Simulation summary

compound	space group	system	theory	computed band gap [eV]
C24H20O4	P21/c, no. 14	-	HISS	1.00
RbBeAs	P63/mmc, no. 194	lattice parameters set to RbBeP values	DFT-HSE06	1.21